Simulation summary

1. zinc-blende gallium monoarsenide, F at an interstitial site (F<sub>i</sub>): hybrid DFT (HSE06) (remark: a lower state may be missing; spin-orbit coupling matters here, and is left out; this method missed its lab check) transition level ε(−1/+1) measured from the VBM 0.19 eV, transition level ε(−1/+1) measured down from the CBM 1.16 eV
2. bare Cu(111), C atom (in C2H5; bonded to 2 H and C, and to 3 Cu of the surface) of reacted ZnEt2 (split into C2H5Zn (on Cu) and C2H5 (on Cu)), coverage 0.67 per nm²: r2SCAN ΔSCF on r2SCAN+rVV10 geometries (remark: its lab check passed, but had no case like this; other products may be lower) carbon 1s electron binding energy below the Fermi level after calibration against a single experimental peak 283.66 eV
3. In-Ga-Zn oxide (amorphous, 2:1:2 metal atomic ratio), O atom (neighbours Ga at 1.83 Å (which has 4 O), Zn at 1.93 Å (3 O), In at 2.16 Å (6 O); 3.09 Å from the defect) at an O vacancy holding one H (charge -1; as H on metal; the missing O was bonded to 2 In, 1 Ga and 1 Zn; nearest metals Zn at 1.9 Å, In at 2.0 Å, In at 2.5 Å, Ga at 2.6 Å and Zn at 3.2 Å): HSE06 ΔSCF on r2SCAN geometries (remark: not checked against measurements; a learned potential made the glass; metals trap two of the electrons, and in HSE06 such forms are almost never as stable as charge +1; without the cell's charged background, about 0.2 eV higher per unit of positive charge) O 1s XPS binding energy shift vs. the mean over O atoms in the defect-free film 0.04 eV
4. the aqueous equilibrium [Pb(H2O)6]²⁺ + C4H4O6²⁻ ⇌ [Pb(C4H4O6)(H2O)] + 5 H2O, ligand, in any protonation state: L-tartrate: PBE0-D3(BJ)/SMD//B3LYP-D4 with no outer waters (remark: the same calculation in ωB97M-V/SMD missed its lab check; the method's mean absolute error on like measurements is 8.8 log units) base-10 logarithm of the binding constant K at 25 °C 12.1
5. Si(100)-p(2×2) + 8.5 F/nm², adsorbed on the bare buckled-dimer surface, reaction 1/2 F2(g) → F(surface), 1.18 nm² surface cell: HSE06//r2SCAN+rVV10 (remark: r2SCAN+rVV10 missed its lab check on metals; a rebuilt layer, which a real surface needn't reach) mean differential reaction energy over the range from zero to this coverage -4.63 eV, mean energy of reaction for raising the coverage from 6.8 per nm² to this value -4.04 eV
6. W_3 adsorbed on pristine β-Si<sub>3</sub>N<sub>4</sub>(0001), lowest-energy isomer identified, without surface reaction: rev-vdW-DF2 (remark: the same calculation in r2SCAN+rVV10 missed its lab check; an atom lies within the surface; rests on an intact structure that is metastable against reacting with the surface; the surface is metastable, as it has a lower form) adatom detachment energy (one atom, final state an isolated adatom) 0.26 eV
7. substitutional W at the S site in a freestanding 2H-WS<sub>2</sub> monolayer under a compressive biaxial strain of 2%: rev-vdW-DF2 (remark: the same atoms are lower as another defect; such values missed their lab check) transition level ε(0/+1) measured from the VBM 0.66 eV, transition level ε(0/+1) measured down from the CBM 1.22 eV, vacuum-referenced (+1/0) charge transition level -5.19 eV, transition level ε(−1/0) measured from the VBM 1.73 eV, transition level ε(−1/0) measured down from the CBM 0.14 eV, vacuum-referenced (0/-1) charge transition level -4.11 eV
8. In-Ga-Zn oxide (amorphous, 2:1:1 metal atomic ratio), O atom (bonded to 3 In and 1 Zn; to 3 In without the defect; 3.74 Å from the defect) at an O vacancy holding two H (charge 0; as two H on metals; the missing O was bonded to 1 In, 1 Ga and 2 Zn; nearest metals In at 1.9 Å, Ga at 2.0 Å, Zn at 2.1 Å, Zn at 2.2 Å and Zn at 3.6 Å): DFT (r2SCAN) (remark: not checked against measurements; a learned potential made the glass; with the core hole its sign may differ) initial-state ΔBE(O 1s) vs. the O mean in the defect-free film -0.26 eV, initial-state ΔBE(O 1s) vs. the same atom without the defect 0.07 eV